Simulation summary

optB88-vdW//r²SCAN+rVV10 gives the reaction [C5H7O2]* + Ru(C6H6)(chd) → [C5H7O2]Ru(C6H6)* + chd (Ru(C6H6)(chd) = (benzene)(1,3-cyclohexadiene)ruthenium) at a full inhibitor layer of acetylacetone (enol) (bound by Hacac → C5H7O2* + ½ H2; 2.5 per nm²) on bare Ru(0001) slab (1.57 nm² cell) (remark: not checked against measurements; from a constrained structure, not a true saddle) a transition-state energy referenced to the reactants at infinite separation of 1.93 eV and an activation energy from the adsorbed state of 2.95 eV.